DFT results

When the gas-phase dissociative ionization e⁻ + TiCl4(NCMe) → TiCl4⁺ + MeCN + 2 e⁻ (NCMe: acetonitrile) is calculated with r2SCAN-D4//ωB97X-D3(BJ) (remark: not checked against measurements), the thermodynamic threshold energy at 0 K is 11.50 eV.